Computed values

Re_i diffusion in WN (Pm-3m) was studied in optB86b-vdW on r2SCAN geometries (remark: not checked against measurements), where its migration barrier (in all three dimensions) equals 5.12 eV, its solution energy at the highest saddle (against bulk Re) equals 6.43 eV, its energy of the true interstitial above the lowest form, where it takes a host atom's site equals 0.23 eV and its migration barrier as a true interstitial, never resting on a host atom's site equals 9.16 eV.
Within HSE06 on r2SCAN geometries, migration of the Ti vacancy in TiC (Fm-3m) (self-diffusion) (remark: not checked against measurements; a lower path may be missing; a hybrid on so coarse a k-mesh is unreliable in a metal; activation energies built on it missed their lab check) is found to have a migration barrier (in all three dimensions) of 5.19 eV.
diffusion of the Cu vacancy along the Σ5 (310)[001] symmetric tilt grain boundary in θ-CuAl2 was studied in RPBE (remark: not checked against measurements), where its migration barrier (along [001]) equals 0.92 eV, its migration barrier (along [1-30]) equals 1.70 eV, its migration barrier in the easiest direction minus the bulk's equals 0.26 eV and its migration barrier in the easiest direction minus the bulk's, plus the segregation energy equals 0.00 eV.
Within HSE06, K_i diffusion in InP (path: the lowest for long-range travel, charge +1) is found to have a migration barrier of 1.30 eV.